At the PBE0-D3(BJ)//ωB97X-D3(BJ) level, the gas-phase ligand transfer Ti(CH3CH(CH3)O)4 + BH3 -> TiH(CH3CH(CH3)O)3 + BH2OCH(CH3)2 (remark: not checked against measurements) shows a reaction enthalpy at 298 K of -8.0 kJ/mol.
At the CCSD(T)//ωB97X-D3(BJ) level, the vapor-phase ligand metathesis of MoOF4 with Al(C2H5)3 giving MoO(C2H5)F3 and Al(C2H5)2F (remark: not checked against measurements) shows a reaction enthalpy at 298 K of -110.1 kJ/mol.
At the PW6B95-D3(BJ)//ωB97X-D3(BJ) level, the vapor-phase ligand metathesis of RuH3F2 with SiH4 giving RuH4F and SiH3F (remark: not checked against measurements) shows a reaction enthalpy at 298 K of -122.0 kJ/mol.
At the ωB97M-V//ωB97X-D3(BJ) level, the gas-phase insertion reaction of SiHCl with NbF5 giving Nb(SiHClF)F4 (remark: this method missed its lab check on transition metals' reaction enthalpies) shows a reaction enthalpy at 298 K of -155.9 kJ/mol, a Gibbs energy of reaction at 100 °C and 1 bar of -99.4 kJ/mol, a Gibbs energy of reaction at 200 °C and 1 bar of -83.5 kJ/mol, a Gibbs energy of reaction at 300 °C and 1 bar of -67.6 kJ/mol and a Gibbs energy of reaction at 400 °C and 1 bar of -51.8 kJ/mol.